Computed values

Calculations on the Al-substituted Si dangling bond with N_2O back-bonds near the Si4O5N2/Si(001) interface (4.1 Å into the amorphous Si4O5N2 from interface 1) with r2SCAN meta-GGA (remark: one site in one model; not checked against measurements) yield a passivation reaction energy (negative if exothermic) exchanging atoms with fcc Al and Si (Fermi level at mid-gap of Si) of -1.45 eV.